Computed values

HgMoO4 (C2/c) | r2SCAN+U | B_0 73 GPa
Y3In2Al3O12 (Ia-3d) | DFT-r2SCAN | B_0 169 GPa
IrSi64 (R-3m) | DFT-r2SCAN | B_0 97 GPa
MoO3 (P31c) | r2SCAN+U | B_0 65 GPa
Ti3VGa4 (Pmma) | DFT-r2SCAN | B_0 122 GPa
Re2AuPdN4 (P-3m1) | DFT-r2SCAN | B_0 281 GPa
WIn2O6 (P2_12_12_1) | DFT-r2SCAN | B_0 166 GPa
Al6Pt3Ni (P3m1) | DFT-r2SCAN | B_0 162 GPa
Pa3ScN4 (P4/nmm) | DFT-r2SCAN | B_0 224 GPa
Al2Ni7O10 (Pmma) | r2SCAN+U | B_0 207 GPa
CaNb2O4 (Cmm2) | DFT-PBEsol | B_0 166 GPa
Zn3Ni2U (Imm2) | DFT-r2SCAN | B_0 122 GPa